DFT results

Li4AlH3O2 (No. 166)
functional: HSE06 hybrid DFT
calculated band gap: 5.47 eV

K4HfTe3Cl2 (No. 63)
functional: r2SCAN, of the electrons alone, at long wavelengths
birefringence: 1.215
refractive index: 2.393